We ran r2SCAN on a neutral Cu interstitial in Au2SnSb2 (space group R-3m) (35-atom cell, from the pure elements) (remark: doubtful) and found that its formation energy E$_{f}$ is 0.4 eV.
We ran HSE06 on the (11-20) surface of KLiMnCl6 (space group P312) (9.3 Å film) and found that its mean NN distance is 2.322 Å, its z$_{max}$ − z$_{min}$ of the slab's atomic positions is 9.357 Å and its smallest interatomic separation is 2.145 Å.